First-principles data

When ordered AlAs₀.₇₅Sb₀.₂₅ (I4̄2m) is calculated with DFT-LDA, the formation energy from the elements is -0.4 eV/atom.
We ran r²SCAN on Ta₃HfC₄ (P4/mmm) (remark: doubtful: it includes the strain energy of another functional's geometry) and found that its formation energy from the elements is -0.8 eV/atom.
We ran GGA-PBEsol on AuCuAl (F4̄3m) and found that its formation energy from the elements is -0.1 eV/atom.
When Li₂CuP (P6₃/mmc) is calculated with GGA-PBEsol, the formation energy from the elements is -0.6 eV/atom.
When ordered Cd₀.₅Mg₀.₅S (P3m1) is calculated with r²SCAN, the formation energy from the elements is -1.2 eV/atom.
When ordered Sc₀.₅In₀.₅N (R3̄m) is calculated with GGA-PBEsol, the formation energy from the elements is -0.9 eV/atom.
When ordered Rb₀.₂₅Na₀.₇₅Br (Pm3̄m) is calculated with PBE+D4, the formation energy from the elements is -1.7 eV/atom.
We ran rev-vdW-DF2 on AlBNAs (R3m) and found that its formation energy from the elements is -0.6 eV/atom.
We ran PET-MAD-S 1.6 (machine-learned potential) on TaV₂N₃ (P6̄m2) and found that its formation energy from the elements is -1.3 eV/atom.
When BeZnS₂ (P6₃mc) is calculated with GGA-PBEsol, the formation energy from the elements is -0.9 eV/atom.
When LiBePS₄ (I4̄) is calculated with r2SCAN+D4 (remark: doubtful: it includes the strain energy of another functional's geometry), the formation energy from the elements is -0.9 eV/atom.
When CSi₃ (R3m) is calculated with DFT-LDA (remark: doubtful: it includes the strain energy of another functional's geometry), the formation energy from the elements is 0.3 eV/atom.
When Al₃N₂P (Imm2) is calculated with GGA-PBEsol, the formation energy from the elements is -1.0 eV/atom.
When HfPtSi (F4̄3m) is calculated with GGA-PBEsol, the formation energy from the elements is -1.0 eV/atom.
We ran GGA-PBE on YGaN₂ (P3m1) (remark: doubtful: it includes the strain energy of another functional's geometry) and found that its formation energy from the elements is -0.8 eV/atom.
We ran AM05 on Ba₂MgWS₆ (Fm3̄m) and found that its formation energy from the elements is -1.2 eV/atom.
When WSiC₂ (P6₃mc) is calculated with MS2 (remark: doubtful: it includes the strain energy of another functional's geometry), the formation energy from the elements is 0.4 eV/atom.
When TaRuRhTi (P4mm) is calculated with SCAN (remark: doubtful: it includes the strain energy of another functional's geometry), the formation energy from the elements is -0.6 eV/atom.
When LiNi₂Si (Fm3̄m) is calculated with DFT-LDA (remark: doubtful: it includes the strain energy of another functional's geometry), the formation energy from the elements is -0.6 eV/atom.
We ran PET-OMAD-S (machine-learned potential) on Ti₃AlGe (Pm3̄m) and found that its formation energy from the elements is 0.2 eV/atom.
When TiRuCN (P3m1) is calculated with MACE-MPA-0 (machine-learned potential), the formation energy from the elements is -0.4 eV/atom.
We ran r2SCAN+D3(BJ) on KNaTe (P4/nmm) and found that its formation energy from the elements is -1.2 eV/atom.
We ran WC on CuGaSe2 (R-3m) (remark: doubtful: it includes the strain energy of another functional's geometry) and found that its formation energy from the elements is -0.2 eV/atom. Experiment gives CuGaSe2 (I-42d) a formation enthalpy of -316.6 kJ/mol, or -0.8203 eV/atom.
We ran WC on LaRh₂B₂C (I4/mmm) (remark: doubtful: it includes the strain energy of another functional's geometry) and found that its formation energy from the elements is -0.6 eV/atom.
When ScInGaN3 (P3m1) is calculated with GGA-PBE, the formation energy from the elements is -0.5 eV/atom.
We ran DFT-LDA on TaVMoC₂ (R3m) (remark: doubtful: it includes the strain energy of another functional's geometry) and found that its formation energy from the elements is -0.4 eV/atom.
We ran GGA-PBEsol on WMoCSi (Pmm2) and found that its formation energy from the elements is 0.0 eV/atom.
We ran GGA-PBEsol on Li₄Zn₄As₃P (P4̄3m) and found that its formation energy from the elements is -0.5 eV/atom.
When Ru₂CuAl (I4̄m2) is calculated with DFT-LDA, the formation energy from the elements is -0.1 eV/atom.
We ran PET-OMAD-S (machine-learned potential) on MgZn₂Te₃ (I4̄m2) and found that its formation energy from the elements is -0.5 eV/atom.
When ZrHfC (R3m) is calculated with SevenNet-l3i5 (machine-learned potential), the formation energy from the elements is -0.7 eV/atom.
We ran PET-OMAD-S (machine-learned potential) on ordered Hf₀.₂₅Ti₀.₇₅H₂ (I4/mmm) (remark: doubtful: it relaxed to a cell whose proportions differ from the given one's by over 8%) and found that its formation energy from the elements is -0.6 eV/atom.